## InO₆Sc₃ in Cm
GGA-PBE results
mh* (harmonic average over directions): 2.801 m_0

## O₁₂PbSb₄Sr in P-31m
vdW-DF-C09 results
remark: doubtful
mh* (harmonic average over directions): 3.323 m_0